Simulation summary

r2SCAN meta-GGA run on Ag2ZnF4 [Pbca] finished: magnetic moment per atom = 0.00 Bohr magnetons per atom
r2SCAN meta-GGA run on ThTiSi [I4/mmm], nitrogen interstitial finished: N binding energy (one added atom) = 3.86 eV, change in cell volume induced by one extra nitrogen atom = -0.2 Å³, change in total magnetization of the cell upon insertion of one N atom = 5.5 Bohr magnetons